Simulation summary

Compound; Symmetry; Theory; Formation enthalpy [eV atom⁻¹]
TiMoN2; P4/mmm, tetragonal; DFT-r2SCAN; -1.05